Calculated properties

dehydrated amorphous SiO$_2$ surface exposing strained silicon atoms and bearing 1.4 free OH groups per square nanometer, C atom (bonded to H and 2 C; one of 5 alike) of intact adsorbed PhSH, at a coverage of 0.69/nm² | PBEsol ΔSCF on r²SCAN+rVV10 geometries (remark: not checked against measurements; one small patch, and a learned potential made the glass; the surface is metastable, as it has a lower form) | core-level C 1s binding-energy shift (relative to C bonded to H and 2 C in gaseous PhSH, 1.39 and 1.39 Å from its heavy neighbours): 0.38 eV
a-ZrO$_2$, one H2 molecule, site of lowest insertion energy in one supercell, nearest atom of the unperturbed glass 2.15 Å from its center, tightest contact H–O 1.98 Å | rev-vdW-DF2 on r²SCAN+rVV10 geometries (remark: not checked against measurements; a learned potential made the glass; for the intact gas, which may also react with the glass) | E$_{sol}$ (vs. free gas, < 0 if bound): 0.39 eV
amorphous Ga-Zn-O with Ga:Zn = 5:1, Ga atom (with a share of the trapped electrons; neighbours O at 1.87, 1.91 and 1.97 Å; nearest metal Ga at 2.43 Å; 1.85 Å from the defect) at an O vacancy holding one H (charge -1; as H on metal; the missing O was bonded to 3 Ga; nearest metals Ga at 1.6 Å, Ga at 1.8 Å, Ga at 2.1 Å, Ga at 3.4 Å and Ga at 3.4 Å) | r2SCAN meta-GGA (remark: not checked against measurements; a learned potential made the glass; metals trap two of the electrons, and in HSE06 such forms are almost never as stable as charge +1; without the cell's charged background, about 0.2 eV higher per unit of positive charge; with the core hole its sign may differ) | initial-state Ga 1s core-level binding energy shift relative to the Ga average in the defect-free film: -0.15 eV | ΔE$_B$(Ga 1s, initial state) with respect to the same site in the defect-free cell: -0.24 eV
free-standing h-BN monolayer with one hexagonal ring removed and its 6 rim atoms each terminated with one H, plus one Ag adatom | r²SCAN+rVV10 (remark: not checked against measurements) | out-of-plane migration barrier through the layer from the landing site: 0.87 eV
isolated neutral Zn–La diatomic system, lowest-energy electronic solution found, vs. two non-interacting atoms | scalar-relativistic LDA (remark: not checked against measurements) | pair interaction energy at an interatomic distance of 0.3 Å: 9963.0 eV | pair interaction energy at an interatomic distance of 0.35 Å: 6715.9 eV | pair interaction energy at an interatomic distance of 0.4 Å: 4670.9 eV | pair interaction energy at an interatomic distance of 0.45 Å: 3266.2 eV | pair interaction energy at an interatomic distance of 0.5 Å: 2345.0 eV | pair interaction energy at an interatomic distance of 0.6 Å: 1302.2 eV
wz-ZnO, (0001) film biaxially strained by +3%, P reversal in 48 f.u., lowest path found, path unconstrained | GGA-PBEsol (remark: not checked against measurements) | ferroelectric switching barrier: 47.1 meV per formula unit
amorphous HfO2 with 6.7 OH per nm², reaction O-H* + AlMe2(OiPr) → O-AlMe2* + iPrOH (AlMe2(OiPr) = isopropoxodimethylaluminium), 1.19 nm² cell | r²SCAN+rVV10 (remark: one patch of a glass that a learned potential made) | H–O separation at the saddle point for the bond that forms: 1.19 Å | Al–O separation at the saddle point for the bond that forms: 1.83 Å | d$_{TS}$(O–H) of the bond cleaved in the reaction: 1.23 Å | d$_{TS}$(Al–O) of the bond cleaved in the reaction: 1.84 Å | lower bound on the imaginary frequency along the reaction coordinate at the transition state: 253 cm⁻¹ | ZPE correction to E$_{TS}$ (reference: separated reactants): 0.00 eV
tetragonal polymorph of ZrO$_2$ (P42/nmc) with tin replacing 25% of the host cations, relaxed lattice parameters and positions (zero stress), one Zr$_{24}$Sn$_8$O$_{64}$ SQS, no configurational averaging | r²SCAN+rVV10 (remark: the tetragonal cell is distorted, and is tetragonal only on average) | cell volume per cation: 34.20 Å^3
mono-F-terminated Si(100)-(2×1) (one F bonded to each dimer atom), etch step (*Si)2(*SiF)SiF → the surface without it + SiF2(g) (SiF2 leaving, with its neighbour's F), in-plane supercell area: 1.18 nm2 | HSE06-D3(BJ)//r²SCAN+rVV10 (remark: r2SCAN+rVV10 missed its lab check on desorption; for the first to leave a perfect terrace; other bonds change too) | ΔE$_{rxn}$ (to separated products): 4.92 eV
the gas-phase reaction SiCl(CH3)3 + Si(OH)(NH2)3 → Si(CH3)3(OSi(NH2)3) + HCl, second reactant: a molecular model of a silanol on nitride; surface modeled: silicon nitride | ωB97M-V//ωB97X-D3(BJ) | κ$_{Eckart}$ (highest TS, 100 °C): 1 | κ$_{Eckart}$ (highest TS, 200 °C): 1 | κ$_{Eckart}$ (highest TS, 300 °C): 1 | κ$_{Eckart}$ (highest TS, 400 °C): 1
amorphous In-Ga-Zn-O (In:Ga:Zn = 1:3:2), Zn atom (bonded to 4 O; 2.40 Å from the defect) at interstitial H (charge -1; as a hydroxyl; nearest metals Zn at 2.4 Å, Zn at 2.5 Å, Ga at 2.5 Å, Zn at 2.8 Å and In at 3.1 Å) | r2SCAN meta-GGA (remark: not checked against measurements; a learned potential made the glass; metals trap two of the electrons, and in HSE06 such forms are almost never as stable as charge +1; includes a lasting rearrangement of the glass; without the cell's charged background, about 0.2 eV higher per unit of positive charge; with the core hole its sign may differ) | initial-state Zn 1s core-level binding energy shift relative to the Zn average in the defect-free film: -0.46 eV | ΔE$_B$(Zn 1s, initial state) with respect to the same site in the defect-free cell: -0.34 eV
bare, unpassivated amorphous InGaZnO$_4$, surface Ga atom (bonded to 4 O, and to I of the adsorbate; 1.8 Å below the adsorbate-free surface's top heavy atom) beside intact adsorbed SiH2I2, at a coverage of 0.86/nm² | HSE06 ΔSCF on r²SCAN+rVV10 geometries (remark: its lab check passed, but had no case like this; one small patch, and a learned potential made the glass; at best metastable, as a reacted form is lower) | binding energy offset of the gallium 2p3/2 photoemission peak from the substrate's own peak: -0.16 eV